Relaxed structures from a DFT study of interstitial He at the Si core of the Frank partial of vacancy type in SiC (P63mc)

They can include metastable forms and reference structures, such as a clean host or a free molecule. Learned potentials proposed many of the starting structures, and made any amorphous part.

The defect in the dipole's cell (C360HeSi360, charge +2), relaxed in r2SCAN:
721
Lattice="15.9459 -19.0004 0.0069 16.0182 19.0004 0.1043 0 0 12.3107" pbc="T T T"
Si 21.263 -10.884 0.048
C 15.929 -9.079 0.034
Si 14.171 -8.371 0.028
C 21.248 -8.995 0.055
Si 19.466 -8.439 0.051
Si 24.794 -8.039 0.069
C 19.467 -6.553 0.069
C 14.186 -6.494 0.05
C 24.794 -6.161 0.07
Si 15.971 -5.934 0.065
Si 21.218 -5.879 0.076
C 16.018 -4.063 0.095
C 21.222 -4.016 0.095
C 10.703 -3.71 0.066
Si 17.777 -3.443 0.099
Si 22.949 -3.353 0.105
Si 12.541 -3.338 0.097
C 17.857 -1.567 0.128
C 23.039 -1.486 0.149
Si 16.116 -0.937 0.141
Si 21.278 -0.941 0.133
C 21.222 0.898 0.118
Si 19.497 1.552 0.129
C 8.988 2.866 0.119
C 24.691 3.117 0.098
C 19.481 3.421 0.116
Si 10.731 3.748 0.15
Si 21.235 3.987 0.096
Si 16.022 4.058 0.135
C 10.687 5.607 0.114
Si 7.12 5.749 0.069
C 21.271 5.844 0.088
C 16.005 5.932 0.113
Si 12.454 6.377 0.114
Si 17.763 6.573 0.104
C 7.125 7.657 0.069
C 12.464 8.257 0.097
C 17.765 8.464 0.089
Si 10.656 8.683 0.09
Si 15.987 9.078 0.09
C 10.659 10.57 0.073
C 12.684 -1.512 0.173
Si 10.974 -0.869 0.227
C 16.118 0.929 0.168
Si 14.38 1.551 0.192
C 14.287 3.411 0.151
C 11.04 0.919 0.285
Si 24.312 1.345 0.272
Si 9.22 1.025 0.395
Si 6.362 0.231 1.228
C 7.995 -3.319 1.411
Si 4.462 -2.306 1.429
C 4.499 -0.357 1.358
C 16.795 -16.752 1.488
C 18.621 -14.199 1.529
C 13.234 -14.044 1.518
Si 15.038 -13.486 1.528
C 9.728 -11.106 1.528
Si 13.281 -10.827 1.545
C 7.941 -8.389 1.509
Si 11.507 -8.15 1.545
C 6.161 -5.675 1.484
Si 7.966 -5.224 1.468
C 2.631 -2.902 1.46
Si 0.824 0.327 1.452
C 25.351 0.394 1.518
C 6.353 2.286 1.485
Si 2.68 2.882 1.482
Si 20.412 -13.516 1.553
C 15.038 -11.574 1.551
C 20.4 -11.587 1.579
Si 18.607 -10.997 1.568
C 18.593 -9.099 1.584
C 13.258 -8.939 1.561
C 23.922 -8.744 1.608
Si 16.824 -8.46 1.579
Si 22.113 -8.31 1.601
C 16.834 -6.572 1.602
C 22.111 -6.441 1.612
C 11.511 -6.27 1.56
Si 18.598 -5.942 1.611
Si 13.33 -5.835 1.591
Si 23.861 -5.729 1.617
C 18.63 -4.068 1.634
C 13.388 -3.987 1.632
C 23.842 -3.91 1.623
Si 15.169 -3.421 1.639
Si 20.373 -3.412 1.639
Si 9.813 -3.011 1.608
Si 25.491 -2.995 1.617
C 29.118 -2.937 1.597
Si 24.203 -1.148 1.596
C 30.927 -0.309 1.584
Si 27.267 0.523 1.571
Si 22.16 1.534 1.586
C 27.381 2.507 1.603
Si 29.21 3.032 1.61
Si 8.04 3.31 1.633
C 22.076 3.375 1.641
Si 23.852 3.827 1.614
C 8.029 5.221 1.62
C 23.926 5.655 1.627
C 18.638 5.93 1.643
Si 25.746 6.003 1.617
Si 9.776 6.099 1.646
Si 15.119 6.538 1.649
Si 20.409 6.506 1.632
C 9.795 7.985 1.63
Si 7.98 8.375 1.61
C 15.119 8.425 1.632
C 20.415 8.388 1.621
Si 23.989 8.725 1.62
Si 13.325 8.942 1.632
Si 18.651 9.077 1.624
C 13.315 10.845 1.616
C 18.639 10.976 1.611
Si 11.506 11.299 1.61
Si 22.198 11.417 1.608
Si 16.856 11.631 1.612
C 11.49 13.225 1.601
C 16.841 13.556 1.598
Si 13.22 14.077 1.601
Si 18.64 14.172 1.588
Si 14.988 16.745 1.582
C 15.265 -1.556 1.679
C 20.455 -1.546 1.677
Si 13.539 -0.916 1.71
Si 18.704 -0.94 1.674
C 13.562 0.926 1.74
C 18.712 0.928 1.694
Si 16.958 1.564 1.7
C 11.675 3.323 1.699
C 16.893 3.439 1.674
Si 13.404 3.991 1.686
Si 18.635 4.057 1.659
C 13.368 5.843 1.656
C 9.944 -1.179 1.795
Si 11.823 1.508 1.798
C 8.761 -0.069 2.045
C 7.282 -0.562 2.616
Si 7.18 -2.511 2.906
Si 3.58 0.307 2.931
C 14.054 -16.693 3.033
Si 15.891 -16.094 3.034
Si 8.842 -7.849 3.048
C 8.827 -5.952 3.025
Si 5.311 -4.948 3.016
C 5.345 -3.004 2.978
C 1.731 -0.325 2.978
C 3.593 2.238 3.011
Si 5.412 2.91 3.033
C 15.917 -14.174 3.06
Si 17.719 -13.554 3.072
Si 12.381 -13.307 3.062
C 17.715 -11.638 3.099
C 12.373 -11.398 3.08
Si 15.942 -10.97 3.094
Si 21.263 -10.886 3.126
Si 10.632 -10.57 3.071
C 15.93 -9.077 3.112
C 21.248 -8.997 3.134
C 10.594 -8.683 3.077
Si 14.172 -8.37 3.105
Si 19.468 -8.437 3.128
C 14.187 -6.493 3.127
C 19.474 -6.548 3.146
Si 15.971 -5.933 3.143
Si 10.654 -5.573 3.098
C 10.702 -3.71 3.143
Si 28.17 -2.348 3.137
C 28.107 -0.273 3.109
Si 29.997 0.356 3.122
Si 24.77 1.23 3.059
C 24.652 3.037 3.141
C 5.385 4.872 3.085
Si 7.119 5.748 3.147
C 7.125 7.656 3.146
C 21.3 10.847 3.148
Si 19.535 11.587 3.147
C 14.146 13.494 3.142
C 19.526 13.507 3.13
Si 15.931 14.184 3.135
C 15.907 16.116 3.121
Si 17.737 16.749 3.103
Si 24.796 -8.047 3.152
C 24.799 -6.175 3.154
Si 21.228 -5.872 3.152
Si 26.518 -5.275 3.153
C 16.018 -4.063 3.173
C 21.247 -4 3.166
Si 17.777 -3.441 3.176
Si 12.539 -3.338 3.174
Si 22.988 -3.334 3.157
C 26.493 -3.333 3.151
C 17.853 -1.566 3.204
C 12.681 -1.513 3.25
C 23.166 -1.42 3.153
Si 16.115 -0.938 3.218
Si 21.369 -0.916 3.189
C 16.124 0.928 3.237
C 21.407 0.929 3.229
Si 19.588 1.56 3.22
C 8.987 2.867 3.197
Si 26.57 3.316 3.152
C 14.29 3.411 3.226
C 19.494 3.423 3.201
Si 10.731 3.748 3.227
Si 21.241 3.993 3.193
Si 16.025 4.058 3.21
C 26.583 5.225 3.157
C 10.687 5.607 3.192
C 16.006 5.931 3.189
C 21.273 5.851 3.176
Si 23.064 6.342 3.162
Si 12.454 6.376 3.192
Si 17.764 6.573 3.18
C 23.073 8.208 3.16
C 12.466 8.255 3.174
C 17.765 8.464 3.165
Si 10.658 8.681 3.167
Si 21.315 8.96 3.159
Si 15.988 9.078 3.167
C 10.662 10.566 3.152
C 15.972 10.982 3.153
Si 14.173 11.549 3.153
Si 10.973 -0.869 3.304
Si 14.384 1.551 3.265
C 11.038 0.919 3.362
Si 9.219 1.025 3.472
Si 6.362 0.23 4.306
C 4.498 -0.357 4.435
Si 7.966 -5.225 4.546
C 7.995 -3.32 4.489
C 2.63 -2.902 4.538
Si 4.461 -2.306 4.507
Si 0.807 0.325 4.528
C 16.791 -16.753 4.566
C 18.62 -14.2 4.606
C 13.234 -14.042 4.595
Si 15.037 -13.486 4.603
Si 20.411 -13.517 4.631
C 15.038 -11.573 4.627
C 9.726 -11.104 4.606
Si 18.607 -10.997 4.644
Si 13.282 -10.826 4.622
C 13.259 -8.938 4.636
C 7.941 -8.386 4.587
Si 11.507 -8.15 4.622
C 11.511 -6.27 4.637
C 6.161 -5.675 4.562
C 25.342 0.419 4.6
C 6.352 2.286 4.562
Si 2.676 2.88 4.559
C 20.4 -11.588 4.657
C 18.593 -9.098 4.661
C 23.921 -8.748 4.687
Si 16.825 -8.459 4.657
Si 22.114 -8.31 4.678
C 16.836 -6.57 4.678
C 22.112 -6.439 4.689
Si 18.601 -5.939 4.687
Si 13.33 -5.835 4.668
Si 23.86 -5.721 4.691
C 18.638 -4.063 4.707
C 13.387 -3.987 4.709
C 23.841 -3.895 4.694
Si 15.168 -3.421 4.715
Si 20.386 -3.404 4.705
Si 9.812 -3.012 4.686
Si 25.497 -2.991 4.694
C 29.113 -2.933 4.679
C 20.488 -1.535 4.72
Si 24.227 -1.129 4.677
Si 18.721 -0.939 4.733
C 30.908 -0.307 4.656
Si 27.259 0.515 4.651
C 18.723 0.929 4.749
C 27.378 2.513 4.681
Si 29.206 3.031 4.682
Si 8.04 3.31 4.711
C 16.892 3.439 4.748
C 22.081 3.36 4.745
Si 23.857 3.801 4.706
Si 18.631 4.058 4.738
C 8.029 5.221 4.698
C 23.928 5.64 4.686
C 13.368 5.843 4.733
C 18.636 5.932 4.72
Si 25.744 6.005 4.704
Si 9.776 6.099 4.723
Si 15.12 6.538 4.726
Si 20.405 6.515 4.71
C 9.796 7.985 4.709
Si 7.98 8.373 4.688
C 15.12 8.424 4.71
C 20.413 8.394 4.699
Si 23.989 8.73 4.698
Si 13.326 8.941 4.71
Si 18.649 9.08 4.701
C 13.316 10.843 4.694
C 18.638 10.977 4.689
Si 11.508 11.296 4.691
Si 22.198 11.417 4.686
Si 16.855 11.632 4.689
C 11.493 13.218 4.686
C 16.839 13.556 4.676
Si 13.217 14.082 4.681
Si 18.639 14.172 4.666
Si 14.98 16.751 4.661
C 15.261 -1.556 4.753
Si 13.536 -0.916 4.785
C 13.561 0.926 4.812
Si 16.964 1.563 4.761
C 11.675 3.323 4.776
Si 13.405 3.991 4.761
C 9.944 -1.179 4.872
Si 11.822 1.508 4.873
Si 22.186 1.518 4.888
C 8.761 -0.069 5.122
C 7.282 -0.561 5.693
Si 7.18 -2.511 5.984
Si 3.58 0.306 6.007
Si 24.471 1.275 6.031
C 14.05 -16.692 6.111
Si 15.888 -16.094 6.109
C 15.915 -14.173 6.137
Si 17.719 -13.554 6.148
Si 12.383 -13.295 6.137
Si 10.634 -10.57 6.149
Si 8.842 -7.849 6.127
C 8.827 -5.952 6.103
Si 5.311 -4.948 6.094
C 5.345 -3.004 6.055
C 1.731 -0.325 6.051
C 3.593 2.238 6.088
Si 5.412 2.909 6.11
C 17.715 -11.638 6.176
C 12.38 -11.389 6.158
Si 15.941 -10.97 6.171
Si 21.263 -10.886 6.204
C 15.929 -9.077 6.189
C 21.248 -8.997 6.211
C 10.594 -8.683 6.155
Si 14.172 -8.37 6.182
Si 19.468 -8.437 6.205
Si 24.795 -8.045 6.228
C 14.186 -6.493 6.204
C 19.473 -6.548 6.223
C 24.797 -6.172 6.228
Si 15.971 -5.933 6.219
Si 21.226 -5.871 6.228
Si 10.654 -5.573 6.176
Si 26.516 -5.271 6.233
C 16.018 -4.063 6.248
C 21.241 -4.001 6.24
C 10.702 -3.71 6.221
Si 17.778 -3.441 6.247
Si 22.977 -3.326 6.228
C 26.489 -3.332 6.235
Si 28.16 -2.344 6.217
C 23.136 -1.416 6.212
C 28.079 -0.269 6.203
Si 29.985 0.359 6.195
C 24.698 3.095 6.213
Si 26.544 3.333 6.22
C 5.385 4.872 6.163
C 26.601 5.245 6.233
Si 7.119 5.748 6.225
C 21.266 5.86 6.25
Si 23.063 6.338 6.231
C 7.125 7.656 6.225
C 23.073 8.206 6.233
C 17.765 8.465 6.243
Si 10.658 8.682 6.246
Si 21.315 8.96 6.236
Si 15.987 9.079 6.245
C 10.661 10.568 6.232
C 21.3 10.847 6.227
C 15.971 10.983 6.231
Si 14.172 11.55 6.231
Si 19.535 11.587 6.225
C 14.145 13.495 6.221
C 19.526 13.507 6.207
Si 15.93 14.184 6.213
C 15.906 16.117 6.198
Si 17.736 16.749 6.18
Si 12.54 -3.338 6.251
C 17.855 -1.566 6.265
C 12.682 -1.513 6.327
Si 16.116 -0.936 6.286
Si 21.332 -0.919 6.271
C 16.121 0.93 6.301
Si 14.382 1.551 6.335
Si 19.514 1.555 6.314
C 8.988 2.867 6.274
C 14.288 3.411 6.303
C 19.477 3.424 6.28
Si 10.731 3.748 6.304
Si 21.223 4.007 6.272
Si 16.023 4.058 6.286
C 10.687 5.607 6.269
C 16.006 5.931 6.266
Si 12.454 6.376 6.269
Si 17.763 6.574 6.258
C 12.466 8.256 6.252
Si 10.973 -0.869 6.381
C 11.039 0.919 6.438
C 21.249 0.913 6.358
Si 9.22 1.026 6.549
Si 6.363 0.231 7.383
C 4.499 -0.357 7.511
C 16.794 -16.751 7.641
C 6.161 -5.675 7.639
Si 7.967 -5.224 7.624
C 7.995 -3.319 7.567
C 2.631 -2.902 7.614
Si 4.462 -2.306 7.584
Si 0.82 0.327 7.599
C 6.353 2.286 7.639
Si 2.679 2.882 7.635
C 18.621 -14.199 7.684
C 13.234 -14.04 7.673
Si 15.037 -13.485 7.679
Si 20.411 -13.516 7.709
C 15.039 -11.573 7.705
C 20.4 -11.587 7.735
C 9.728 -11.104 7.685
Si 18.607 -10.996 7.721
Si 13.284 -10.824 7.7
C 18.592 -9.098 7.738
C 13.259 -8.936 7.715
Si 16.823 -8.46 7.734
C 7.941 -8.39 7.665
Si 11.508 -8.15 7.7
C 11.512 -6.27 7.715
Si 13.33 -5.835 7.746
Si 24.178 -1.117 7.74
C 30.921 -0.307 7.721
C 25.219 0.466 7.657
Si 27.183 0.564 7.704
C 27.369 2.523 7.749
Si 23.856 3.822 7.75
Si 18.64 14.172 7.743
Si 14.984 16.748 7.736
C 23.921 -8.742 7.766
Si 22.113 -8.308 7.754
C 16.833 -6.572 7.756
C 22.11 -6.439 7.765
Si 18.596 -5.944 7.764
Si 23.858 -5.721 7.763
C 18.627 -4.071 7.783
C 13.388 -3.986 7.786
C 23.835 -3.902 7.763
Si 15.17 -3.42 7.791
Si 20.37 -3.419 7.78
Si 9.813 -3.011 7.763
Si 25.475 -2.971 7.766
C 29.113 -2.931 7.756
C 15.266 -1.555 7.828
C 20.445 -1.559 7.786
Si 18.694 -0.941 7.807
C 18.658 0.925 7.834
Si 16.929 1.563 7.844
Si 29.199 3.035 7.751
Si 8.04 3.31 7.788
C 16.882 3.44 7.828
C 22.066 3.383 7.805
Si 13.403 3.992 7.839
Si 18.623 4.061 7.818
C 8.03 5.221 7.776
C 23.925 5.655 7.76
C 13.368 5.843 7.811
C 18.634 5.934 7.8
Si 25.748 6.004 7.775
Si 9.776 6.099 7.801
Si 15.119 6.538 7.803
Si 20.405 6.512 7.792
C 9.795 7.985 7.786
Si 7.98 8.376 7.767
C 15.119 8.426 7.787
C 20.414 8.392 7.779
Si 23.989 8.724 7.775
Si 13.324 8.943 7.787
Si 18.65 9.079 7.78
C 13.313 10.847 7.772
C 18.639 10.977 7.767
Si 11.504 11.304 7.773
Si 22.198 11.416 7.764
Si 16.856 11.632 7.767
C 11.486 13.233 7.773
C 16.841 13.556 7.753
Si 13.217 14.081 7.759
Si 13.539 -0.916 7.861
C 13.562 0.927 7.888
Si 11.823 1.508 7.95
Si 22.085 1.539 7.92
C 11.675 3.323 7.853
C 9.945 -1.179 7.95
C 8.762 -0.069 8.2
C 7.283 -0.561 8.771
Si 24.251 1.347 9.022
C 5.346 -3.004 9.133
Si 7.181 -2.511 9.062
C 1.734 -0.324 9.127
Si 3.583 0.307 9.084
C 14.061 -16.682 9.184
Si 15.902 -16.085 9.185
C 15.919 -14.169 9.215
Si 17.722 -13.551 9.226
Si 12.377 -13.299 9.211
C 12.379 -11.393 9.235
Si 15.941 -10.971 9.248
Si 10.633 -10.571 9.227
C 10.595 -8.684 9.234
Si 8.842 -7.85 9.204
C 8.827 -5.953 9.181
Si 5.312 -4.948 9.171
C 3.595 2.239 9.165
Si 5.413 2.91 9.188
C 5.386 4.873 9.24
C 17.716 -11.637 9.254
Si 21.263 -10.884 9.282
C 15.929 -9.079 9.267
C 21.248 -8.994 9.29
Si 14.172 -8.369 9.26
Si 19.466 -8.439 9.283
Si 24.793 -8.035 9.308
C 19.468 -6.553 9.302
C 14.186 -6.493 9.283
C 24.791 -6.155 9.311
Si 15.97 -5.934 9.297
Si 21.219 -5.878 9.305
Si 10.655 -5.573 9.253
Si 26.504 -5.244 9.318
C 16.016 -4.063 9.326
C 21.226 -4.015 9.317
C 10.703 -3.71 9.299
Si 17.776 -3.444 9.327
Si 12.541 -3.337 9.329
Si 22.956 -3.345 9.291
C 26.461 -3.276 9.329
Si 28.174 -2.357 9.296
C 17.851 -1.57 9.35
C 23.064 -1.479 9.256
Si 21.284 -0.943 9.322
C 28.122 -0.242 9.252
Si 30.049 0.378 9.254
C 24.682 3.109 9.271
Si 26.52 3.315 9.271
Si 21.23 3.992 9.348
C 26.598 5.228 9.315
C 10.687 5.608 9.347
Si 7.12 5.749 9.302
C 21.268 5.849 9.335
C 16.004 5.933 9.345
Si 23.066 6.328 9.313
Si 12.454 6.377 9.347
Si 17.761 6.575 9.336
C 7.125 7.657 9.302
C 23.073 8.199 9.314
C 12.464 8.258 9.33
C 17.764 8.465 9.321
Si 10.656 8.684 9.323
Si 21.316 8.958 9.315
Si 15.987 9.079 9.323
C 10.657 10.571 9.309
C 21.301 10.846 9.304
C 15.972 10.983 9.309
Si 14.173 11.55 9.308
Si 19.536 11.587 9.302
C 14.148 13.494 9.296
C 19.527 13.507 9.285
Si 15.933 14.183 9.29
C 15.91 16.117 9.274
Si 17.74 16.749 9.256
C 12.686 -1.512 9.405
Si 16.112 -0.936 9.368
C 16.104 0.929 9.388
C 21.18 0.894 9.387
Si 14.372 1.551 9.418
Si 19.469 1.551 9.378
C 8.988 2.866 9.352
C 14.284 3.411 9.382
C 19.475 3.422 9.358
Si 10.731 3.748 9.382
Si 16.018 4.06 9.366
Si 10.976 -0.869 9.459
He 25.87 -0.751 9.524
C 11.042 0.919 9.517
Si 9.222 1.026 9.627
Si 6.363 0.231 10.461
C 7.995 -3.319 10.644
C 4.5 -0.356 10.589
C 16.797 -16.749 10.719
C 7.941 -8.391 10.743
C 6.162 -5.675 10.717
Si 7.967 -5.225 10.702
C 2.631 -2.902 10.692
Si 4.463 -2.306 10.662
Si 0.829 0.328 10.679
C 6.353 2.286 10.717
Si 2.682 2.883 10.713
C 18.622 -14.198 10.761
C 13.228 -14.044 10.751
Si 15.041 -13.487 10.758
Si 20.412 -13.516 10.786
C 15.037 -11.575 10.783
C 20.4 -11.587 10.812
C 9.725 -11.111 10.762
Si 18.607 -10.996 10.8
Si 13.282 -10.825 10.777
C 18.592 -9.099 10.817
C 13.259 -8.937 10.793
C 23.92 -8.742 10.842
Si 16.823 -8.461 10.812
Si 22.115 -8.303 10.833
Si 11.508 -8.15 10.778
C 16.832 -6.573 10.834
C 22.113 -6.429 10.845
C 11.512 -6.27 10.793
Si 18.595 -5.945 10.842
Si 13.33 -5.835 10.824
Si 23.86 -5.692 10.848
Si 9.814 -3.011 10.841
C 29.122 -2.936 10.83
C 30.93 -0.302 10.804
Si 27.642 0.615 10.817
C 23.905 0.757 10.834
C 27.345 2.487 10.835
Si 29.234 3.044 10.834
Si 23.869 3.782 10.841
C 23.924 5.627 10.85
Si 7.979 8.376 10.843
C 13.314 10.847 10.849
C 18.639 10.977 10.844
Si 11.505 11.303 10.844
Si 22.198 11.416 10.841
Si 16.856 11.632 10.844
C 11.491 13.229 10.838
C 16.841 13.556 10.83
Si 13.222 14.075 10.833
Si 18.641 14.172 10.821
Si 14.993 16.748 10.813
C 18.626 -4.071 10.864
C 13.389 -3.986 10.864
C 23.827 -3.853 10.855
Si 15.17 -3.421 10.871
Si 20.371 -3.422 10.863
Si 25.447 -2.877 10.873
C 15.267 -1.555 10.911
C 20.452 -1.559 10.882
Si 23.895 -1.077 10.874
Si 13.54 -0.916 10.942
Si 18.694 -0.944 10.893
C 18.65 0.922 10.916
Si 22.073 1.447 10.886
Si 16.924 1.562 10.926
Si 8.04 3.31 10.866
C 11.675 3.323 10.933
C 22.093 3.307 10.876
C 16.881 3.439 10.906
Si 13.403 3.992 10.919
Si 18.621 4.061 10.892
C 8.03 5.221 10.853
C 13.367 5.844 10.89
C 18.633 5.934 10.877
Si 25.745 5.994 10.852
Si 9.776 6.099 10.878
Si 15.119 6.538 10.883
Si 20.404 6.513 10.867
C 9.794 7.985 10.864
C 15.119 8.426 10.866
C 20.413 8.392 10.856
Si 23.989 8.723 10.853
Si 13.324 8.943 10.865
Si 18.65 9.079 10.857
C 9.946 -1.179 11.028
C 13.562 0.927 10.973
Si 11.823 1.508 11.031
C 8.763 -0.069 11.278
C 7.283 -0.561 11.848
Si 7.181 -2.511 12.139
Si 5.312 -4.947 12.249
C 5.346 -3.004 12.21
C 1.735 -0.324 12.209
Si 3.584 0.307 12.163
C 3.595 2.239 12.243
C 14.062 -16.687 12.266
Si 15.905 -16.086 12.267
C 15.918 -14.171 12.293
Si 17.722 -13.552 12.305
Si 12.38 -13.298 12.297
C 17.715 -11.637 12.332
C 12.379 -11.393 12.312
Si 15.941 -10.971 12.328
Si 10.633 -10.572 12.302
C 10.594 -8.684 12.31
Si 8.842 -7.85 12.281
C 8.827 -5.953 12.258
Si 10.655 -5.573 12.331
Si 5.413 2.91 12.266
C 5.386 4.873 12.318
Si 17.74 16.749 12.335
Si 26.512 -5.26 12.378
C 26.481 -3.304 12.376
Si 28.178 -2.371 12.367
C 28.13 -0.274 12.356
Si 30.067 0.371 12.361
Si 26.533 3.319 12.402
C 26.601 5.23 12.389
Si 23.066 6.329 12.389
C 23.073 8.199 12.391
Si 21.316 8.957 12.392
C 21.301 10.846 12.382
C 15.972 10.982 12.386
Si 14.173 11.549 12.386
Si 19.536 11.586 12.38
C 14.148 13.493 12.374
C 19.527 13.506 12.363
Si 15.933 14.183 12.367
C 15.911 16.117 12.353
